Calculated properties

When an In atom (with a share of the trapped electrons; neighbours O at 2.10, 2.25, 2.26 and 2.44 Å; nearest metal In at 3.04 Å; 1.68 Å from the defect) at an O vacancy (charge 0; the missing O was bonded to 4 In; nearest metals In at 1.7 Å, In at 2.3 Å, In at 2.6 Å, In at 2.7 Å and Ga at 2.9 Å) in amorphous InGaO_x (In/Ga = 3/1) is calculated with r2SCAN ΔSCF (remark: not checked against measurements; a learned potential made the glass; it may ionize in a larger cell), the XPS chemical shift ΔE_b of the In 3d level relative to its mean in the defect-free film is -0.60 eV.
When an In atom (neighbours O at 2.09, 2.16, 2.18, 2.18, 2.19 and 2.48 Å; nearest metal Ga at 3.12 Å) in non-crystalline In–Ga–Zn oxide with [In]:[Ga]:[Zn] = 2:3:1 (defect-free, melt-quenched sample 7) is calculated with r2SCAN ΔSCF (remark: not checked against measurements; a learned potential made the glass), the XPS chemical shift ΔE_b of the In 3d level relative to its mean in the defect-free film is 0.09 eV.
We ran LAK ΔSCF on r2SCAN geometries on an In atom (with a share of the trapped electrons; neighbours O at 2.15, 2.16 and 2.20 Å; nearest metal In at 2.88 Å; 2.01 Å from the defect) at an O vacancy with one H 2.8 Å away (charge -1; as H on metal; the missing O was bonded to 3 In; the metals nearest to the vacant site are In at 1.9 Å, In at 2.0 Å, In at 2.5 Å, In at 3.1 Å and In at 3.2 Å) in non-crystalline In–Ga–Zn oxide with [In]:[Ga]:[Zn] = 4:2:3 (remark: not checked against measurements; a learned potential made the glass; metals trap two of the electrons, and in HSE06 such forms are almost never as stable as charge +1; without the cell's charged background, about 0.2 eV higher per unit of positive charge) and found that its XPS chemical shift ΔE_b of the In 3d level relative to its mean in the defect-free film is -0.27 eV.
We ran r2SCAN ΔSCF on HSE06 geometries on an In atom (bonded to 5 O at 2.06 to 2.23 Å; 3.0 Å from the defect's centre; 0.3 Å into the amorphous InGaZnO4 from the interface) at an O vacancy with added 2 H (charge +4; 0.2 Å into the amorphous SiO2 from the interface) in a stack of a-SiO₂-coated a-InGaZnO₄ (model structure 2) (remark: atoms' shifts narrowly missed their lab check; one small model of the interface; atoms move off their sites; the passivant doesn't stay bonded at the defect; a final state kept from drawing electrons into an empty level) and found that its In 3d BE shift vs. the same atom without the defect is 1.69 eV.